Calculated properties

| Formula | Space group | System | Method | Remark | Result |
|---|---|---|---|---|---|
| CsKZnSn | P2_1/m | neutral vacant Sn site, simulation box of 32 atoms | DFT (PBEsol) | doubtful | total magnetic moment per cell 0.246 Bohr magnetons; largest on-site spin moment 0.011 Bohr magnetons |
| MgIn2SnO6 | R3 | neutral vacant Mg site, simulation box of 40 atoms | DFT (PBEsol) | - | total magnetic moment per cell 2 Bohr magnetons; largest on-site spin moment 0.260 Bohr magnetons |
| FeCuBi2O6 | R3 | neutral O vacancy (3-fold site), 40-atom cell | DFT (PBEsol) | not the ground state | total magnetic moment per cell 12.01 Bohr magnetons; largest on-site spin moment 2.749 Bohr magnetons |
| SbBrCl3 | P1 | neutral vacant Cl site (site 4 of 6), simulation box of 30 atoms | r2SCAN+D4 | - | total magnetic moment per cell 1 Bohr magnetons; largest on-site spin moment 0.196 Bohr magnetons |
| orthorhombic KNbO3 | - | Hf replacing K, with 25% hafnium | vdW-DF-cx | doubtful: the moment doesn't fit the electron count, so bands are partly filled on this k-mesh | total magnetic moment per cell 1.24 Bohr magnetons; largest on-site spin moment 0.263 Bohr magnetons |
| wolframite-type GaTaO4 | P2/c | Pt substituting for Ga, 12.5% Pt | DFT (PBEsol) | - | total magnetic moment per cell 1 Bohr magnetons; largest on-site spin moment 0.462 Bohr magnetons |
| Hf3Te2 | I4/mmm | Gd substituting for Hf (10-fold site), 1 in 15 | HSE06+D3(BJ) | - | total magnetic moment per cell 5.744 Bohr magnetons; largest on-site spin moment 7.293 Bohr magnetons |
| Ge2Sb4S3Te5 | Cm | Cu replacing Ge (site 2 of 2), 1/6 substitution | r2SCAN meta-GGA | doubtful | total magnetic moment per cell 0.322 Bohr magnetons; largest on-site spin moment 0.024 Bohr magnetons |
| CoPd2Al3 | P4/mmm | Ru replacing Co, 1/4 substitution | r2SCAN+rVV10 | doubtful | total magnetic moment per cell 1.175 Bohr magnetons |
| BaY2O4 | Cmcm | neutral vacant O site (next to 3 Y), simulation box of 28 atoms | r2SCAN meta-GGA | - | total magnetic moment per cell 0.000 Bohr magnetons; largest on-site spin moment 0.000 Bohr magnetons |
| double perovskite La2CoPtO6 | - | Bi replacing Co, 1/4 substitution | HISS | - | total magnetic moment per cell 8 Bohr magnetons; largest on-site spin moment 2.697 Bohr magnetons |
| K2NiF4-type Ba2SnO4 | - | Na replacing Ba, 1/10 substitution | DFT (PBEsol) | - | total magnetic moment per cell 1 Bohr magnetons; largest on-site spin moment 0.105 Bohr magnetons |
| Ga7Te10 | R32 | Fe replacing Te (site 1 of 5), 1/20 substitution | r2SCAN0 | - | total magnetic moment per cell 2 Bohr magnetons; largest on-site spin moment 3.009 Bohr magnetons |
| Cs4Au3Ag | Pmm2 | neutral Cs vacancy (next to 7 Au), 32-atom cell | r2SCAN meta-GGA | doubtful | total magnetic moment per cell 0.265 Bohr magnetons; largest on-site spin moment 0.015 Bohr magnetons |
| AgAlS2 | P3m1 | Nb substituting for Ag, 1 in 9 | DFT (PBEsol) | doubtful: the moment doesn't fit the electron count, so bands are partly filled on this k-mesh | total magnetic moment per cell 3.482 Bohr magnetons; largest on-site spin moment 1.481 Bohr magnetons |
| wurtzite-derived BeSiN2 | - | Mo replacing Si, 1/8 substitution | DFT (PBEsol) | - | total magnetic moment per cell 2 Bohr magnetons |
| La3SO3 | R-3 | As replacing S, 1/4 substitution | r2SCAN meta-GGA | - | total magnetic moment per cell 1 Bohr magnetons; largest on-site spin moment 0.022 Bohr magnetons |
| WO3 | P-42_1m | Bi replacing W, with 25% bismuth | DFT (PBEsol) | doubtful | total magnetic moment per cell 0.245 Bohr magnetons; largest on-site spin moment 0.050 Bohr magnetons |
| Sn2Ge3SiN8 | R3m | neutral vacant Sn site (4-fold site), simulation box of 28 atoms | vdW-DF2 | - | total magnetic moment per cell 4 Bohr magnetons; largest on-site spin moment 0.700 Bohr magnetons |
| Sr4OCl6 | P6_3mc | neutral vacant Cl site (4-fold site), simulation box of 44 atoms | DFT (PBEsol) | - | total magnetic moment per cell 1 Bohr magnetons; largest on-site spin moment 0.024 Bohr magnetons |
| NbTe2 | - | Fe substituting for Nb in a sheet, 1 in 12 | r2SCAN meta-GGA | doubtful: the moment doesn't fit the electron count, so bands are partly filled on this k-mesh | total magnetic moment per cell 8.817 Bohr magnetons; largest on-site spin moment 2.429 Bohr magnetons |
| ZnAl2Se3Te | P1 | Cu substituting for Zn, 1 in 5 | r2SCAN+D3(BJ) | - | total magnetic moment per cell 1 Bohr magnetons; largest on-site spin moment 0.269 Bohr magnetons |
| In4Ga2TeSe5 | P3m1 | Zn replacing Ga (next to 1 In and 3 Se), 1/6 substitution | rev-vdW-DF2 | doubtful | total magnetic moment per cell 0.228 Bohr magnetons; largest on-site spin moment 0.022 Bohr magnetons |
| Mg2NiBr6 | C2/m | Cl replacing Br (next to 2 Mg and 1 Ni), 1/18 substitution | rVV10 | - | total magnetic moment per cell 6 Bohr magnetons; largest on-site spin moment 1.435 Bohr magnetons |
| Ge3N4 | I4_1/amd | Zn replacing Ge (4-fold site), 1/12 substitution | r2SCAN meta-GGA | doubtful: the moment doesn't fit the electron count, so bands are partly filled on this k-mesh | total magnetic moment per cell 1.249 Bohr magnetons; largest on-site spin moment 0.131 Bohr magnetons |
| BaMnS2O8 | R-3 | neutral Cu interstitial, 36-atom cell | r2SCAN+rVV10 | - | total magnetic moment per cell 14 Bohr magnetons; largest on-site spin moment 4.419 Bohr magnetons |
| Rb2LiInF6 | Fm-3m | neutral vacant In site, simulation box of 40 atoms | WC | - | total magnetic moment per cell 3 Bohr magnetons; largest on-site spin moment 0.273 Bohr magnetons |
| Mg4AlNbO8 | F-43m | neutral vacant Nb site, simulation box of 56 atoms | r2SCAN meta-GGA | - | total magnetic moment per cell 5 Bohr magnetons; largest on-site spin moment 0.808 Bohr magnetons |
| sillimanite (Al2SiO5) | Pnma | As substituting for Si, 1 in 4 | WC | - | total magnetic moment per cell 1 Bohr magnetons; largest on-site spin moment 0.308 Bohr magnetons |
| Mn23C6 | Fm-3m | - | r2SCAN meta-GGA | doubtful | total magnetic moment per cell 21.35 Bohr magnetons; largest on-site spin moment 3.123 Bohr magnetons |
| UCu2P2O10 | C2/m | Se replacing O (site 4 of 4), 1/20 substitution | vdW-DF2 | - | total magnetic moment per cell 0.001 Bohr magnetons; largest on-site spin moment 0.603 Bohr magnetons |
| Ba6HfO8 | Fm-3m | neutral interstitial Ba, simulation box of 30 atoms | r2SCAN meta-GGA | doubtful: the moment doesn't fit the electron count, so bands are partly filled on this k-mesh | total magnetic moment per cell 1.555 Bohr magnetons; largest on-site spin moment 0.133 Bohr magnetons |